PBEsol gives ordered Al0.75Ga0.25P0.5As0.5 (I4/mmm, tetragonal) a K0 of 97 GPa.

r2SCAN+D3(BJ) predicts that Hf4NbS10 (C2/m, monoclinic) has a lattice constant a of 13.29 Å, a cell parameter along the b axis of 3.570 Å, a lattice parameter c of 13.72 Å, a density ρ of 5.760 g cm⁻³, an avg. NN distance rNN of 2.515 Å and a cell angle beta (conventional cell) of 92.66 °.

LDA predicts that neutral V_Se in In4Sb3Se (I-42m, tetragonal) (simulation box of 32 atoms) has a density of states within about 0.4 eV of the Fermi energy of 0.177 states/eV per atom.

HSE06 gives Ta_Hf (14-fold site) in Hf6CoP2 (P31m, trigonal) (1 in every 18 substituted) an energy of substitution of 0.06 eV.

PET-OMAD-S+D3(BJ) (machine-learned potential) predicts that In4AlGa7P6As6 (P1) has a cell volume per atom of 22.4 Å3/atom.

r²SCAN predicts that a (010)-oriented YbPtGe surface (Pnma, orthorhombic) (4.4 Å thin film) has an avg. NN distance rNN of 2.612 Å, a film thickness (nucleus to nucleus) of 2.455 Å and a shortest interatomic distance d_min of 2.471 Å.

SOGGA gives Cu4BiP10 (R3m, rhombohedral) a density of states within about 0.4 eV of the Fermi energy of 0.159 states/eV per atom.

PBEsol gives neutral Au_Bi in CaAuBi (R-3m, rhombohedral) (simulation box of 24 atoms) a density of states within about 0.4 eV of the Fermi energy of 0.252 states/eV per atom.